According to PET-MAD-S 1.6+D3(BJ) (machine-learned potential), tetragonal K5AuI4 in I4/mmm has a compression modulus of 13 GPa.
According to PET-OMAD-S (machine-learned potential), In2Ga2AlP5 in Imm2 has a compression modulus of 73 GPa.
According to PET-OMat-S (machine-learned potential), orthorhombic Ti3MoRu2 in Cmmm has a compression modulus of 194 GPa.
At the PBEsol level, orthorhombic Ba2LiO3 in Immm shows a compression modulus of 70 GPa.
According to MACE-MPA-0 (machine-learned potential), HfTi2Cu2NiAl3 in Amm2 has a compression modulus of 127 GPa.
At the PBEsol level, trigonal NaLi2LaP2 in P-3m1 shows a compression modulus of 54 GPa.
At the PBEsol level, tetragonal LaIr2Al2B in P4/mmm shows a compression modulus of 152 GPa.
According to PBEsol, Au3Pd2 in Immm has a compression modulus of 186 GPa.